First-principles data

Q: What does ωB97M-V//r2SCAN+rVV10 give for SiH2Cl2 adsorbed on amorphous SiO2 with 2.1 OSiMe3 and 2.1 OH per nm² (coverage 0.69 per nm², intact) (remark: not checked against measurements; distant slab atoms move, so it may depend on the cell's size; one small patch, and a learned potential made the glass; the surface is metastable, as it has a lower form)?
A: The adsorption energy (negative if bound) is -0.51 eV.

Task: estimate the ωB97M-V//r2SCAN+rVV10 result for SiHCl3 adsorbed on Si(100)-(2×1), with one F on each dimer atom (coverage 0.85 per nm², intact) (remark: not checked against measurements; at best metastable, as a reacted form is lower in r2SCAN+rVV10).
Answer: adsorption energy (negative if bound) -0.35 eV

Task: estimate the rev-vdW-DF2 result for AlH3(N(CH3)3) adsorbed on W(110) (remark: this method missed its lab check).
Answer: adsorption energy (negative if bound) -3.84 eV and formation energy (against Al(s), CH4(g), NH3(g) and H2(g)) -1.23 eV

Q: What does RPBE//rev-vdW-DF2 give for I_ad on Ir(111) (remark: the same calculation in rev-vdW-DF2 missed its lab check)?
A: The adsorption energy (negative if bound) is -2.37 eV and the formation energy (against HI(g) and H2(g)) is -1.34 eV.

Q: What does RPA@PBEsol//r2SCAN+rVV10 give for AlCl3 adsorbed on θ-TaN(0001) whose next N layer is fully replaced by NH (coverage 1.12 per nm², intact) (remark: not checked against measurements; an idealized termination; counts from the monomer, though the vapour can be largely dimers; a bond of the surface opens)?
A: The adsorption energy (negative if bound) is -1.77 eV.

Q: What does r2SCAN+rVV10 give for atomic Cl adsorbed on fluorinated α-Al2O3(0001), with 5.1 terminal F and 5.1 bridging F per nm² (coverage 0.73 per nm²) (remark: not checked against measurements)?
A: The adsorption energy (negative if bound) is -0.59 eV and the adsorption energy (against half a free Cl2 molecule) is 0.72 eV.

Q: What does optB88-vdW//rev-vdW-DF2 give for CO2 adsorbed on the (10-12) facet of NbSi2 with Si as the terminating layer (remark: the same calculation in rev-vdW-DF2 missed its lab check; the surface itself rearranges; some starts fell apart, so it may be short-lived)?
A: The adsorption energy (negative if bound) is -0.66 eV and the formation energy (against H2O(g), CH4(g) and H2(g)) is 1.21 eV.

Task: estimate the r2SCAN+rVV10 result for B2H6 adsorbed on hydroxylated monoclinic HfO2(-111), with 2.3 terminal OH, 2.3 bridging OH and 2.3 H2O per nm² (coverage 0.76 per nm², intact) (remark: not checked against measurements).
Answer: adsorption energy (negative if bound) -0.48 eV